First-principles data

According to DFT-r2SCAN, KHoS₂ (potassium holmium sulfide) [R3̄m] has a rms displacement along one axis (S, 0 K) of 5.1 pm, a rms displacement along one axis (S, 300 K) of 9.1 pm, a rms displacement along one axis (K, 0 K) of 5.9 pm, a rms displacement along one axis (K, 300 K) of 11.8 pm, a rms displacement along one axis (Ho, 0 K) of 3.4 pm and a rms displacement along one axis (Ho, 300 K) of 8.6 pm.

At the DFT-r2SCAN level, AgIn3P2Se2 [P-4m2] shows a rms displacement along one axis (P, 0 K) of 5.0 pm, a rms displacement along one axis (P, 300 K) of 10.2 pm, a rms displacement along one axis (Se, 0 K) of 4.7 pm, a rms displacement along one axis (Se, 300 K) of 13.9 pm, a rms displacement along one axis (Ag, 0 K) of 5.9 pm and a rms displacement along one axis (Ag, 300 K) of 21.8 pm.

At the DFT-r2SCAN level, ordered Cd₀.₅Zn₀.₅Te [P4̄m2] shows a rms displacement along one axis (Zn, 0 K) of 5.1 pm, a rms displacement along one axis (Zn, 300 K) of 13.4 pm, a rms displacement along one axis (Cd, 0 K) of 4.7 pm, a rms displacement along one axis (Cd, 300 K) of 14.1 pm, a rms displacement along one axis (Te, 0 K) of 4.1 pm and a rms displacement along one axis (Te, 300 K) of 11.8 pm.

According to DFT-r2SCAN, La₃CuSnSe₇ (lanthanum copper tin selenide) [P6₃] has a rms displacement along one axis (Cu, 0 K) of 5.2 pm, a rms displacement along one axis (Cu, 300 K) of 12.4 pm, a rms displacement along one axis (Se, 0 K) of 4.3 pm, a rms displacement along one axis (Se, 300 K) of 9.8 pm, a rms displacement along one axis (Sn, 0 K) of 3.8 pm and a rms displacement along one axis (Sn, 300 K) of 9.8 pm.

According to DFT-r2SCAN, BaSi₂As₂ [P4₂mc] has a rms displacement along one axis (Si, 0 K) of 4.9 pm, a rms displacement along one axis (Si, 300 K) of 8.5 pm, a rms displacement along one axis (As, 0 K) of 4.2 pm, a rms displacement along one axis (As, 300 K) of 8.9 pm, a rms displacement along one axis (Ba, 0 K) of 4.2 pm and a rms displacement along one axis (Ba, 300 K) of 11.0 pm.

According to DFT-r2SCAN, trechmannite (AgAsS₂) has a rms displacement along one axis (S, 0 K) of 5.7 pm, a rms displacement along one axis (S, 300 K) of 13.3 pm, a rms displacement along one axis (As, 0 K) of 4.7 pm, a rms displacement along one axis (As, 300 K) of 12.8 pm, a rms displacement along one axis (Ag, 0 K) of 5.5 pm and a rms displacement along one axis (Ag, 300 K) of 17.4 pm.

According to DFT-r2SCAN, Ba4Zr3TiO12 [I4mm] has a rms displacement along one axis (Ba, 0 K) of 3.7 pm and a rms displacement along one axis (Ba, 300 K) of 8.3 pm.

According to DFT-r2SCAN, Cd4Al6O12Te [I-43m] has a rms displacement along one axis (Te, 0 K) of 4.0 pm and a rms displacement along one axis (Te, 300 K) of 10.2 pm.